Within r2SCAN with HSE06 band edges, Pd_i in Al7InN8 (Cm) (alloy with an ordered atomic arrangement) (remark: a lower state may be missing; less sure for a partly filled d or f shell; a charge may not be stable; an unsure finite-size correction; the host's gap may be too narrow) is found to have a trap level Et − Ev (+4/+3) of 0.01 eV and a trap depth Ec − Et (+4/+3) of 4.52 eV. a single Ni atom adsorbed on free-standing puckered SnS monolayer was studied in HSE (remark: the defect holds the carrier little better than the perfect sheet does; the same atoms are lower as another defect; an unsure charge correction; a charge is only barely stable; such values missed their lab check), where its trap level Et − Ev (+2/+1) equals 0.02 eV, its trap depth Ec − Et (+2/+1) equals 2.21 eV and its defect level ε(+2/+1) with respect to the vacuum level equals -5.19 eV. V_Sc in cubic scandia (on Sc bonded to 6 O at 2.12 Å on average, magnetization 0 μB per cell at charge -1 and 1 μB per cell at charge -2, not the lowest-energy form at charge -2) was studied in DD-r2SCAN (remark: one charge is never the lowest (negative U)), where its trap level Et − Ev (−1/−2) equals 2.26 eV and its trap depth Ec − Et (−1/−2) equals 4.45 eV. The As_Si–H_i center in 4H-silicon carbide (at a hexagonal (h) Si lattice site, total spin moment 0 μB in the +2 charge state and 1 μB in the +1 charge state, a metastable rather than ground state in the +1 charge state) was studied in HISS (remark: one charge is never the lowest (negative U); the pair isn't bound at some charges; this method missed its lab check), where its trap level Et − Ev (+2/+1) equals 2.42 eV and its trap depth Ec − Et (+2/+1) equals 1.26 eV. Within r²SCAN, the Al_Hf–v_O center in monoclinic hafnia (P2_1/c) (O site type: 4 × Hf at mean 2.20 Å, spin polarization 0 μB at q = -1 and 1 μB at q = -2) (remark: the pair isn't bound at some charges; one charge would lose its carrier to a band; this method missed its lab check) is found to have a trap level Et − Ev (−1/−2) of 4.74 eV and a trap depth Ec − Et (−1/−2) of -0.15 eV. Within HSE, Ta_i in AlInP2 (P-4m2) (remark: a lower state may be missing; spin-orbit coupling matters here, and is left out; less sure for a partly filled d or f shell; a charge may not be stable; this method missed its lab check) is found to have a trap level Et − Ev (+4/+2) of 0.28 eV, a trap depth Ec − Et (+4/+2) of 1.99 eV, a trap level Et − Ev (0/−1) of 2.22 eV and a trap depth Ec − Et (0/−1) of 0.05 eV. Within r2SCAN with HSE06 band edges, Ni_Zn in Zn3MgSe4 (P-43m) (alloy with an ordered atomic arrangement) (remark: less sure for a partly filled d or f shell; the host's gap may be too narrow; this method missed its lab check) is found to have a trap level Et − Ev (+1/0) of 0.40 eV, a trap depth Ec − Et (+1/0) of 2.24 eV, a trap level Et − Ev (0/−1) of 2.04 eV and a trap depth Ec − Et (0/−1) of 0.60 eV. V_Hf in HfZrO4 (HZO) (Pc) (spin magnetic moments of 1 and 0 μB in charge states -1 and -2, respectively) was studied in HSE, where its trap level Et − Ev (−1/−2) equals 1.90 eV and its trap depth Ec − Et (−1/−2) equals 3.72 eV.